clean Si0.5Ge0.5(001)-2×1, band of the umbrella of SiH3 bonded to Si (one mode per cell) at the reacting site after the step SiH4(g) → SiH3* + H* (at the two atoms of one dimer (bare Si and bare Si)), 2.5 nm² per periodic cell by rev-vdW-DF2 (remark: not checked against measurements; the product may have lower forms) → infrared intensity (per cell, field normal to the surface) 110 km/mol